gas-phase dissociation AlMe(NHtBu)⁺ → AlMe⁺ + NHtBu by ωB97M-V//ωB97X-D3(BJ) (remark: not checked against measurements) => D(0 K) 4.61 eV